- a-In–Ga–Zn–O with cation ratio In:Ga:Zn = 5:1:6, In atom (neighbours O at 2.03, 2.07, 2.09 and 2.10 Å; nearest metal Zn at 3.23 Å; 2.64 Å from the defect) at interstitial H (charge +1; as a hydroxyl; nearest metals Zn at 2.5 Å, Zn at 2.6 Å, In at 2.6 Å, In at 2.6 Å and In at 2.8 Å): HSE06 on r2SCAN geometries (remark: such values missed their lab check, which had only other elements; a learned potential made the glass) ¹¹⁵In quadrupolar coupling constant C_Q -151 MHz, EFG tensor asymmetry 0.64
- silicon (amorphous, hydrogenated, 10 at.% H, cell formula H12Si108), reaction Si-H + H2O → Si-OH + H2 of one molecule with one Si-H bond, at one 1.5 Å bond picked for a low transition state, with the attacked Si bonded to H at 1.50, Si at 2.32, Si at 2.37 and Si at 2.38 Å, and the leaving H to 1 Si: r2SCAN on r2SCAN+rVV10 geometries (remark: barely checked against measurements; a learned potential made the glass; other bonds change too; probably about 0.2 eV too low, to judge by coupled cluster on molecules; includes the molecule's move from another atom, where it may react more easily) barrier to reaction from the molecule's energetically most favourable state beside the bond 1.97 eV
- β-Si3N4(0001) with 6.0 NH2/nm² and 6.0 NH/nm², band of the N-H stretch of hydrogen-bonded NH bonded to two Si (one mode per cell) at the reacting site after the step N-H* + SiH3(NiPr2) → N-SiH3* + HNiPr2, simulation cell of 1.5 nm²: r2SCAN+rVV10 (remark: not checked against measurements; the product may have lower forms) IR intensity per cell from the dynamic dipole normal to the surface 30 km/mol
- a-HfO2 with a surface OH coverage of 6.7 per nm², (cyclopentadienyl)tris(dimethylamido)hafnium adsorbed on a full inhibitor layer of methanethiol (bound by MeSH + OH* → CH3S* + H2O; 3.3 per nm²), supercell area of 1.19 nm²: r2SCAN+rVV10 (remark: one patch of a glass that a learned potential made) smallest separation between an H atom of the molecule and an S atom of an inhibitor 2.72 Å, vertical distance of the precursor's Hf above the undisturbed layer's highest heavy atom 1.2 Å, Bader net charge of the adsorbate 0.00 e
- otherwise clean silicon (001)-(2×1) surface whose top atomic layer is germanium, reaction SiH2Cl* → SiHCl* + H* (decomposition of an adsorbed fragment; the group's H moves to a surface Ge atom that is three or more bonds from its site, and its Si atom bonds to a surface Ge atom that is three or more bonds from its site) at the two atoms of one dimer (Ge-SiH2Cl and Ge-Cl), surface supercell of 2.36 nm²: RPBE//r2SCAN+rVV10 (remark: not checked against measurements; a state with two lone dangling bonds may have a lower, spin-polarized form; other bonds change too) ΔE_rxn 1.55 eV
- octafluorocyclobutane adsorbed on bare Ru(0001), intact molecule, surface coverage 0.99 nm^-2: vdW-DF2 (remark: the same calculation in r2SCAN+rVV10 missed its lab check) adsorption energy (negative if bound) -0.32 eV
- aqueous-phase Si–N bond breaking by H3PO4 in silicon nitride modeled by the Si(NH2)F2-NHSiH3 cluster, 1 M etchant, 3 more waters treated explicitly, associative channel: ωB97M-V/C-PCM//B3LYP-D4 (remark: this method missed its lab check) free-energy difference at 25 °C (fifth transition state, with Si–N cleavage, minus separated reactants) -20.3 kJ/mol, G_rel of the product complex (25 °C, reference: infinitely separated reactants) -55.5 kJ/mol
- GaN, complex of interstitial N and a H interstitial, charge 0, C1 symmetry, local vibrational mode: the 2nd highest of 8, a bend or wag of H across its bond to N: RPBE at r2SCAN's lattice harmonic wavenumber 1429 1/cm
- a-In–Ga–Zn–O with cation ratio In:Ga:Zn = 2:3:1, In atom (neighbours O at 2.11, 2.12, 2.16, 2.16 and 2.21 Å; nearest metal Ga at 3.02 Å; 2.36 Å from the defect) at an O vacancy holding two H (charge +1; as H2; the missing O was bonded to 1 In, 2 Ga and 1 Zn; nearest metals Ga at 2.1 Å, Ga at 2.3 Å, In at 2.4 Å, Zn at 2.8 Å and Ga at 3.4 Å): HSE06 on r2SCAN geometries (remark: not checked against measurements; a learned potential made the glass; this method's Ga and In couplings were 30 to 70% too small in two measured radicals; the isotropic part lacks core polarization; this form is never the stable one in HSE06) isotropic ¹¹⁵In HFCC 517 MHz, smallest-magnitude principal value of the ¹¹⁵In hyperfine tensor 493 MHz, ¹¹⁵In hyperfine interaction along the principal axis of second-strongest coupling 494 MHz, principal hyperfine parameter A_ii of ¹¹⁵In (largest in magnitude) 565 MHz
- Zr3O (P6322, No. 182), after r2SCAN structural relaxation: r2SCAN+SOC + Boltzmann transport with a constant mean free path (remark: the same calculation in r2SCAN missed its lab check; a component's sign depends on the scattering that is assumed; so anisotropic that a polycrystal's value can lie far from the mean) 295 K ordinary Hall coeff. (low field, B along a, − for electrons, + for holes) -2.33 ×10⁻¹⁰ m³/C, 295 K low-field ordinary Hall coefficient (B along c, electrons negative, holes positive) 10.7 ×10⁻¹⁰ m³/C, ordinary Hall coefficient R_0 in the weak-field limit at 295 K, averaged over directions (negative for electron-like carriers) 2.02 ×10⁻¹⁰ m³/C
- amorphous In-Ga-Zn oxide (In:Ga:Zn = 1:3:6), O atom (neighbours Ga at 1.83 Å (which has 4 O), Zn at 1.94 Å (4 O), In at 2.18 Å (5 O)), defect-free, quenched sample 3, 1 eV broadening, energy scale calibrated to ZnO's measured peak: LAK with a full core hole on r2SCAN geometries (remark: such values missed their lab check; a learned potential made the glass) onset energy of the oxygen K-edge NEXAFS spectrum at the 0.25 Mb level 532.08 eV, center of mass of the O K-edge XAS spectrum between 528 and 548 eV 538.14 eV, E_peak (O K-edge XAS, peak 1 of 3) 534.1 eV, position of the 2nd of 3 oxygen K-edge absorption peaks 537.5 eV, O K-edge XAS peak energy E_peak (3rd of 3) 544.0 eV
- removal of CO from gaseous FeH(CO)4 to leave FeH(CO)3: B2GP-PLYP-D3(BJ)//ωB97X-D3(BJ) (remark: not checked against measurements) 0 K bond dissociation energy 1.99 eV
- gas-phase reaction BCl3 → BCl2 + Cl: a collision-limit estimate on PBE0-D3(BJ) (remark: not checked against measurements) upper-limit estimate of log10(k_∞ / s⁻¹) at T = 200 °C -36.4, upper-limit estimate of log10(k_∞ / s⁻¹) at T = 300 °C -27.0, upper-limit estimate of log10(k_∞ / s⁻¹) at T = 400 °C -20.5
- Cp adsorbed on Al/Ni-terminated NiAl(110) precovered with 6.4 Al(CH3) per nm², 0.94 nm² cell: rev-vdW-DF2 (remark: this method missed its lab check on clean surfaces) energy of formation from CH4(g) and H2(g) 7.09 eV
- ZrO2 (Pca21), Mg on Zr's site: r²SCAN (remark: this charge state isn't settled) net atomic charge of Mg from Bader analysis, defect charge state +1 1.77 e
- aqueous Si–O hydrolysis (cluster: SiF3-OSiH3, model for: SiO2, reagent: H2O, assisting species: H3PO4), 1 M etchant, 3 more waters treated explicitly, associative channel: DLPNO-CCSD(T)/CBS//B3LYP-D4 plus ωB97M-V/SMD solvation (remark: this method missed its lab check) ΔG‡ at 25 °C (maximum rise in G from the reactants or any prior minimum) 58.5 kJ/mol, base-10 logarithm of the per-bond Eyring rate in s⁻¹ at 25 °C and an etchant concentration of 1 mol L⁻¹ 2.5
- Si dangling bond (backed by three Si) near the interface of HfO2/SiO2 on Si(001) (model 2), 0.6 Å into the Si from interface 1, the upper (001) face of Si against SiO2, total charge 0, reaction: Si• + H2 → Si-H + H: r2SCAN + transition-state theory with a kT/h prefactor (remark: one path at one site in one model; the same calculation in HSE06 missed its lab check) decadic logarithm of the forward rate constant in 1/s, corrected for zero-point energy, at 125 °C -0.4, decadic logarithm of the forward rate constant in 1/s, corrected for zero-point energy, at 400 °C 5.3
- gas-phase dissociative electron attachment e⁻ + GeMe3(dmae) → GeMe2(dmae)⁻ + CH3, dmae: 2-dimethylaminoethoxo: ωB97M-V//ωB97X-D3(BJ) (remark: not checked against measurements) thermochemical onset at 0 K 1.80 eV
- H-terminated Ge(100)-(2×1) (one H per dimer atom), etch step (*Ge)2(*GeH)GeH + HCl(g) → (*Ge)(*GeH)GeHCl + *GeH (HCl breaking the Ge-Ge back bond), in-plane cell area of 1.28 nm²: transition-state theory on HSE06-D3(BJ)//r2SCAN+rVV10 with a ωB97M-V cluster correction (remark: r2SCAN+rVV10 missed its lab check on barriers; a lower path may exist) log10 of the rate of passage through the TS in s⁻¹ per free site from the gas-phase reactant at 1 Torr and 25 °C -19.5, log10 of the rate of passage through the TS in s⁻¹ per free site from the gas-phase reactant at 1 Torr and 250 °C -9.8, log10 of the rate of passage through the TS in s⁻¹ per free site from the gas-phase reactant at 1 Torr and 600 °C -4.4, log10 of the forward rate constant (s⁻¹) at 25 °C, starting from the adsorbed reactant -13.5, log10 of the forward rate constant (s⁻¹) at 250 °C, starting from the adsorbed reactant -2.5
- host-network oxygen near the interface of a-InGaZn4O7 covered by a-HfO2, 2.0 Å into the amorphous InGaZn4O7 from interface 2, total charge +1, reaction: O-H → H on another O, sought towards the channel's middle: HISS + transition-state theory with a kT/h prefactor (remark: one path at one site in one model; the reactants have a lower arrangement; not checked against measurements) decadic logarithm of the forward rate constant in 1/s, corrected for zero-point energy, at 125 °C 2.8, decadic logarithm of the forward rate constant in 1/s, corrected for zero-point energy, at 400 °C 7.1
- NH2/OH/NH-terminated a-Si2N2O (1.7, 3.4 and 3.4 groups/nm², respectively), etch step (*NH)2(*O)Si(OH) + HCl(g) → (*NH)(*O)SiCl(OH) + *NH2 (HCl breaking the Si-N back bond), site: Si, initial bonds: O 1.62 Å, O 1.66 Å, N 1.70 Å, N 1.73 Å, bond broken: 1.73 Å, cell area: 1.18 nm²: transition-state theory on r2SCAN+rVV10 (remark: this method missed its lab check on barriers; a higher saddle may lie on the way; its edge-sharing tetrahedra may be unusually reactive; one patch of a glass that a learned potential made; one site of one small amorphous model; the saddle covers only a later part of the step; the surface is metastable, as it has a lower form) log10 of the rate of passage through the TS in s⁻¹ per free site from the gas-phase reactant at 1 Torr and 250 °C 0.3, log10 of the rate of passage through the TS in s⁻¹ per free site from the gas-phase reactant at 1 Torr and 600 °C 1.1
- HfSiO4 (I41/amd, No. 141), S substituting for O, optimal growth conditions for doping, S at 0 eV and O at -3.12 eV on a chemical-potential scale where the pure elements are 0: r2SCAN with HSE06 band edges (remark: not checked against measurements) formation energy with the Fermi level at midgap 2.60 eV
- hydroxylated bixbyite In2O3(111), with 3.4 bridging OH per nm², surface In atom (bonded to 6 O; 1.2 Å below the surface's top heavy atom; one of 10 alike): HSE06 ΔSCF on r2SCAN+rVV10 geometries (remark: its calibration, in a metal, may not carry over) In 3d5/2 BE (vs. E_vac, one-point calibration to experiment) 448.70 eV
- gas-phase reaction AsEt → As + Et: a collision-limit estimate on ωB97M-V//PBE0-D3(BJ) (remark: not checked against measurements) upper-limit estimate of log10(k_∞ / s⁻¹) at T = 200 °C -7.7, upper-limit estimate of log10(k_∞ / s⁻¹) at T = 300 °C -3.5, upper-limit estimate of log10(k_∞ / s⁻¹) at T = 400 °C -0.5
- amorphous InGaZnO4, H atom (of a hydroxyl; nearest O at 0.995 and 1.73 Å; its O has Ga at 1.87 Å (which has 5 O), In at 2.10 Å (6 O)) at interstitial H (charge +1; as a hydroxyl; nearest metals Ga at 2.3 Å, In at 2.6 Å, Ga at 2.6 Å, Zn at 2.7 Å and Ga at 2.9 Å): r²SCAN (remark: such values missed their lab check, which had only other elements; a learned potential made the glass) nuclear quadrupole coupling constant C_Q of ²H 0.203 MHz, EFG tensor asymmetry 0.12
- reaction COH* → OH* + C* on the Si-terminated tetragonal MoSi2(112) surface: RPBE//rev-vdW-DF2 (remark: not checked against measurements; the surface itself rearranges) ΔE_rxn (species adsorbed separately) -0.94 eV
- clean Mo(110) surface, reaction MoO2Br2 → MoO2Br* + Br* at a full inhibitor layer of bis(dimethylamino)dimethylsilane (bound by SiMe2(NMe2)2 → SiC6H17N2* + ½ H2; 2.0 per nm²), less one molecule per cell,, 1.54 nm² supercell, gas pressure 10 Pa: transition-state theory on r2SCAN+rVV10 (remark: not checked against measurements; an unconfirmed saddle; other bonds change too; the product can fall back, so it assumes a further step that takes 1 s; with estimated vibrations) log₁₀ of the net reaction rate per surface site (s⁻¹) at 250 °C, side reactions ignored 3.1, log₁₀ of the net reaction rate per surface site (s⁻¹) at 400 °C, side reactions ignored 2.5, log₁₀ of the net reaction rate per surface site (s⁻¹) at 550 °C, side reactions ignored 2.0
- anatase TiO2, Co interstitial: r2SCAN with HSE06 band edges (remark: a lower state may be missing; less sure for a partly filled d or f shell; the host's gap is unsure) (4+/3+) CTL above the VBM 1.11 eV, (4+/3+) CTL below the CBM 2.52 eV, (3+/2+) CTL above the VBM 2.11 eV, (3+/2+) CTL below the CBM 1.52 eV, (2+/+) CTL above the VBM 3.02 eV, (2+/+) CTL below the CBM 0.61 eV
- RuF2(OH)⁺ → F⁺ + RuF(OH) in the gas phase: ωB97M-V//ωB97X-D3(BJ) (remark: not checked against measurements) 0 K dissociation energy 11.15 eV
- ferroelectric Pca2_1 Hf0.5Zr0.5O2(001) film sandwiched between Mo(110) electrodes under short-circuit conditions, single-domain ordered alloy film of 8 cation planes, atomically sharp contacts to bcc molybdenum strained to match it, P with respect to cubic fluorite, 1/2 additional oxygen per outermost cation at the upper contact, polarized toward the lower contact: r2SCAN+rVV10 (remark: not checked against measurements) out-of-plane polarization at the film center normalized to the bulk value 101 %
- wurtzite AlN co-doped with Zn on 2.08% of cation sites and O on 2.08% of anion sites, 0 GPa, Al47ZnN47O quasirandom supercell, single configuration: GGA-PBEsol v_L along c at constant D 10.70 km s⁻¹
- homogeneous gas reaction in which HfF4 and SiH2Cl2 swap ligands to yield HfClF3 and SiH2ClF: ωB97X-D3(BJ) 298 K reaction entropy at 1 bar 16.3 J/(mol K), zero-point vibrational energy contribution to the heat of reaction 1.1 kJ/mol